HSE06 + transition-state theory with r2SCAN prefactors run on H at an interstitial site in amorphous Ga-Zn oxide (Ga:Zn = 5:1 at. ratio), structure 6, 174 atoms per cell (remark: a learned potential made the glass; the activation energy is too high, to judge by measurements) finished: log₁₀(D / cm² s⁻¹) in charge state +1 at 100 °C = -25.3, log₁₀(D / cm² s⁻¹) in charge state +1 at 200 °C = -20.0, log₁₀(D / cm² s⁻¹) in charge state +1 at 300 °C = -16.5, log₁₀(D / cm² s⁻¹) in charge state +1 at 400 °C = -14.0
r²SCAN run on amorphous mixed oxide of indium, gallium and zinc in the atomic proportions 1:4:1, Zn atom (bonded to 3 O; to 4 O without the defect; 2.54 Å from the defect) at interstitial H (charge -1; as a hydroxyl; nearest metals Ga at 2.4 Å, Zn at 2.5 Å, Zn at 2.5 Å, Ga at 2.8 Å and In at 3.0 Å) (remark: such values missed their lab check; a learned potential made the glass; it may ionize in a larger cell; metals trap two of the electrons, and in HSE06 such forms are almost never as stable as charge +1) finished: nuclear quadrupole coupling constant C_Q of ⁶⁷Zn = 14.2 MHz, electric field gradient asymmetry parameter = 0.53
r2SCAN on PBEsol geometries run on iridium silicide IrSi (Pnma), Ir randomly substituted for Si, defect-to-lattice-site ratio 3.0:100, corresponding to 6% of the silicon positions (remark: a cell changed shape, which a film might not allow) finished: N(EF) = 0.35 states/(eV atom)
ωB97M(2)//PBE0-D3(BJ) run on gas-phase reaction Hf(NHtBu)(OMe)3 → Hf(NH2)(OMe)3 + Me2C=CH2 (remark: not checked against measurements) finished: enthalpy of activation at 298 K (one step) = 292.1 kJ/mol
LAK on r2SCAN geometries run on amorphous InGaZnO4 of low density (5.24 g/cm³), Ga atom (with a share of the trapped electrons; neighbours O at 1.84, 2.00 and 2.08 Å; nearest metal Zn at 2.75 Å; 1.44 Å from the defect) at an O vacancy (charge 0; the missing O was bonded to 1 Ga and 2 Zn; nearest metals Ga at 1.4 Å, Zn at 1.6 Å, Zn at 2.4 Å, Zn at 3.2 Å and In at 3.5 Å) (remark: such values missed their lab check; a learned potential made the glass) finished: ⁷¹Ga quadrupolar coupling constant C_Q = -30.4 MHz, electric field gradient asymmetry parameter = 0.67
PBE0-D3(BJ) run on gaseous Zr(NMe2)4 finished: dipole moment = 0.20 D, highest occupied molecular orbital eigenvalue, ε_HOMO = -5.68 eV, calculated H-L gap = 5.37 eV, E_ZPVE = 851.0 kJ/mol, absolute entropy at 298 K (standard state) = 625 J/(mol K), ω of the strongest IR band (harmonic) = 2960 cm^-1
r2SCAN+rVV10 run on wurtzite Al0.75Sc0.25N with Zr on 6.25% of the cation sites and compensating vacancies on 2.08% of the cation sites, (0001) film at 0% biaxial strain, one quasi-random Al32Sc12Zr3N48 cell finished: Q_Bader(Al), mean = 2.50 e, Q_Bader(Sc), mean = 1.89 e, Q_Bader(Zr), mean = 2.32 e, Q_Bader(N), mean = -2.28 e
r2SCAN+rVV10//rev-vdW-DF2 run on N2H4 adsorbed on the Mo (110) facet (remark: the same calculation in rev-vdW-DF2 missed its lab check) finished: adsorption energy (negative values indicate binding) = -1.88 eV, formation energy referenced to gas-phase NH3 and H2 = 0.17 eV
B3LYP-D4/C-PCM run on the first intermediate in the aqueous cleavage of the Ga-O bond of Ga(OH)2(H2O)-OGa(OH)2(H2O) (a cluster model of Ga2O3) by H2O2 (keeping its O-O bond), 3 further explicit waters, etchant at 1 mol/L, a path on which the metal first binds the new group; at this point: with the bond whole and a new group other than water on the metal finished: Ga–O_LG distance (LG: leaving group) = 1.879 Å
r2SCAN with half a core hole run on amorphous In-Ga-Zn oxide (In:Ga:Zn = 3:1:2), O atom (neighbours Ga at 1.90 Å (which has 5 O), Zn at 1.91 Å (5 O), In at 2.08 Å (5 O); 2.57 Å from the defect) at an O vacancy (charge +2; the missing O was bonded to 3 In and 1 Zn; nearest metals In at 2.4 Å, In at 2.5 Å, In at 2.6 Å, Zn at 2.8 Å and In at 3.5 Å), 1 eV broadening, energy scale calibrated to ZnO's measured peak (remark: such values missed their lab check; a learned potential made the glass) finished: O K-edge onset energy (σ = 0.25 Mb) = 531.46 eV, O K-edge XAS centroid (528–548 eV) = 538.81 eV, position of the 1st of 4 absorption peaks at the O K edge = 534.3 eV, hν at the 2nd of 4 O K-edge absorption maxima = 539.1 eV, O K-edge XAS peak energy E_peak (3rd of 4) = 541.6 eV, photon energy of the 4th of 4 absorption maxima at the oxygen K edge = 543.9 eV
non-spin-polarized r2SCAN+rVV10//rev-vdW-DF2 run on surface reaction HN(CH3)2_ads → CH3NHCH2_ads + H_ads on single-crystal W(110) (remark: the same calculation in rev-vdW-DF2 missed its lab check; these minima needn't be the lowest) finished: forward barrier height from the neighboring reactant-side minimum to the saddle point = 0.592 eV, barrier of the reverse reaction from the nearest minimum on the product side of the transition state = 1.038 eV
PBEsol run on pseudomorphic Ni on fcc Co(100) (remark: the same calculation in r2SCAN+rVV10 missed its lab check on wetting) finished: incremental formation energy per atom of layer 1 vs. unstrained bulk metal (negative values indicate wetting) = -0.16 eV, ΔE per atom for adding monolayer 2 from unstrained bulk metal = 0.03 eV, ΔE per atom for adding monolayer 3 from unstrained bulk metal = -0.01 eV, γ(1 ML/substrate) − γ(bare substrate), with μ_metal = E_bulk = -0.42 J m-2, Eb per atom at 1 ML vs. free atoms (positive = bound) = 5.62 eV, E_buried − E_overlayer per film atom, for the first monolayer under the top substrate layer = 0.18 eV